First-principles data

amorphous form of InGaZnO4, O atom (bonded to 1 In, 1 Ga and 1 Zn; 2.47 Å from the defect) at interstitial H (charge -1; as a hydroxyl; nearest metals Zn at 2.4 Å, Zn at 2.5 Å, In at 2.6 Å, Zn at 3.0 Å and Ga at 3.4 Å) by r²SCAN (remark: such values missed their lab check; a learned potential made the glass; metals trap two of the electrons, and in HSE06 such forms are almost never as stable as charge +1) -> quadrupole coupling C_Q of ¹⁷O 4.50 MHz, field-gradient asymmetry η 0.42